First-principles data

- Zr$_3$Ta$_2$AlC$_2$ [P3m1]: r2SCAN meta-GGA lattice parameter a 3.193 Å, c-axis lattice parameter 15.03 Å
- Si$_5$C$_3$ [P3m1]: r2SCAN meta-GGA lattice parameter a 3.194 Å, c-axis lattice parameter 11.06 Å
- NiAl$_7$ [Fm-3m], substitutional Co impurity at the Ni site, sublattice concentration 1/4: r2SCAN meta-GGA lattice parameter a 7.792 Å, mean dopant–neighbour distance over the 12 closest atoms 2.735 Å, ΔV/V (per-atom volumes) -0.276 %
- NbMoSi$_2$C$_4$ [P3m1], substitutional Ta impurity at the Mo site, sublattice concentration 1/4: r2SCAN meta-GGA lattice parameter a 3.176 Å, c-axis lattice parameter 11.03 Å, mean dopant–neighbour distance over the 4 closest atoms 2.130 Å, ΔV/V (per-atom volumes) 0.532 %
- YSi$_3$ [I4/mmm], substitutional Lu impurity at the Y site (17-fold site), sublattice concentration 1/8: r2SCAN meta-GGA lattice parameter a 7.201 Å, c-axis lattice parameter 10.82 Å, mean dopant–neighbour distance over the 17 closest atoms 3.259 Å, ΔV/V (per-atom volumes) -0.682 %
- RuPdAs [F-43m], substitutional Ge impurity at the As site, sublattice concentration 1/16: r2SCAN meta-GGA lattice parameter a 5.746 Å, mean dopant–neighbour distance over the 8 closest atoms 2.496 Å, ΔV/V (per-atom volumes) -0.010 %
- SnGe3 [P3m1]: r2SCAN meta-GGA lattice parameter a 4.149 Å, c-axis lattice parameter 13.84 Å
- PtNi$_5$Sn$_2$ [I4/mmm], substitutional Ge impurity at the Sn site, sublattice concentration 1/8: r2SCAN meta-GGA lattice parameter a 5.339 Å, c-axis lattice parameter 7.358 Å, mean dopant–neighbour distance over the 12 closest atoms 2.592 Å, ΔV/V (per-atom volumes) -1.322 %
- BaYAgSSe$_2$ [Cmcm], substitutional P impurity at the Se site, sublattice concentration 1/12: r2SCAN meta-GGA lattice parameter a 4.232 Å, cell length b 14.02 Å, c-axis lattice parameter 10.51 Å, mean dopant–neighbour distance over the 3 closest atoms 2.692 Å, ΔV/V (per-atom volumes) -0.483 %
- In$_6$Ga$_2$TeSe$_7$ [Cm]: HSE06+D3 lattice parameter a 20.78 Å, cell length b 4.001 Å, c-axis lattice parameter 13.87 Å, ρ 5.265 g cm⁻³, mean nearest-neighbor separation 2.584 Å, conventional unit cell angle β 124.4 °
- Ba$_3$Ir$_4$Ge$_4$ [I-42m], substitutional Ru impurity at the Ir site, sublattice concentration 1/12: r2SCAN meta-GGA lattice parameter a 7.865 Å, c-axis lattice parameter 7.866 Å, mean dopant–neighbour distance over the 7 closest atoms 2.682 Å, ΔV/V (per-atom volumes) 0.015 %
- ZrTiMoIr [F-43m], substitutional Hf impurity at the Ti site, sublattice concentration 1/8: r2SCAN meta-GGA lattice parameter a 6.432 Å, mean dopant–neighbour distance over the 8 closest atoms 2.817 Å, ΔV/V (per-atom volumes) 0.953 %